{"compound": "clean NiAl(110)", "system": "surface Al atom (bonded to 6 Ni and 4 Al, and to C of the adsorbate; level with the adsorbate-free surface's top heavy atom) beside intact adsorbed CH3, θ = 1.08 nm⁻²", "method": "PBEsol ΔSCF on r²SCAN+rVV10 geometries", "remark": "its lab check passed, but had no case like this", "core-level Al 2p3/2 binding-energy shift (relative to the substrate's own line) [eV]": 0.21}
{"compound": "bare α-Al2O3(0001)", "system": "Al atom (bonded to O and 2 C, and to 3 O of the surface) of intact adsorbed AlMe2(OiPr), coverage 0.73 per nm²", "method": "PBEsol ΔSCF on r²SCAN+rVV10 geometries", "remark": "its lab check passed, but had no case like this; at best metastable, as a reacted form is lower", "core-level Al 2p3/2 binding-energy shift (relative to the substrate's own line) [eV]": 1.20}
{"compound": "gaseous triethoxoaluminium (Al(OEt)3)", "system": "Al atom (bonded to 3 O), free gas-phase molecule", "method": "RPBE ΔSCF on r²SCAN+rVV10 geometries", "remark": "its lab check passed, but lacked some of these elements", "core-level Al 2p3/2 binding-energy shift (relative to Al bonded to 3 Cl in gaseous AlCl3) [eV]": -2.50}
{"compound": "clean RuAl(110)", "system": "surface Al atom (bonded to 6 Ru and Al, and to N of the adsorbate; level with the adsorbate-free surface's top heavy atom) beside reacted NF3 (split into N (on Al and Ru) and 3 × F (on Al and Ru)), θ = 1.00 nm⁻²", "method": "PBEsol ΔSCF on r²SCAN+rVV10 geometries", "remark": "its lab check passed, but had no case like this; other products may be lower", "core-level Al 2p3/2 binding-energy shift (relative to the substrate's own line) [eV]": 0.61}